DFT results

| Formula | Space group | Method | Result |
|---|---|---|---|
| triclinic Li2Sb2SeS3 | P1 | PBEsol | average distance from Se to its 6 nearest neighbors 2.768 angstrom |
| monoclinic Bi2Sb6SeSTe10 | Pm | PBE+D3(BJ) | average distance from Se to its 6 nearest neighbors 3.021 angstrom; average distance from S to its 6 nearest neighbors 2.973 angstrom |